First-principles data

When SnSb6Te10 (No. 166) is calculated with HSEsol, the computed smallest direct gap is 0.391 eV.
When BaAu2SiS3Se (No. 1) is calculated with SCAN, the computed smallest direct gap is 1.731 eV.
We ran PBEsol on cubic Hf3N4 and found that its computed smallest direct gap is 1.018 eV. As measured, Hf3N4 (I-43d) has a band gap of 1.8 eV (cubic (c-Hf3N4)).
When In3AlP2Sb2 (P-4m2) is calculated with GW (G₀W₀@r2SCAN), the computed smallest direct gap is 0.871 eV.
We ran HSE06 on LiLaTe2 (R-3m) and found that its computed smallest direct gap is 2.635 eV and its hole mass (harmonic mean over directions) is 0.556 m_e.
We ran evGW0@r2SCAN on B8 BaO and found that its computed smallest direct gap is 4.007 eV and its median energy of the optical transitions is 9.342 eV. When BaO (NaCl type, Fm-3m) is measured, the smallest direct gap is 3.98 eV (single crystal, 2 K, direct gap at X point).
When RbNa2P (No. 59) is calculated with PBEsol, the computed smallest direct gap is 0.246 eV.
We ran HSE06 on K2TlInSb2 (No. 8) (in the unit cell of K2AlInSb2) and found that its computed smallest direct gap is 0.819 eV, its shear modulus (Hill average) is 5.74 GPa, its Young's modulus (Hill average) is 16.10 GPa, its Poisson's ratio (Hill average) is 0.402, its longitudinal speed of sound in a polycrystal is 2.620 km/s and its transverse speed of sound in a polycrystal is 1.061 km/s.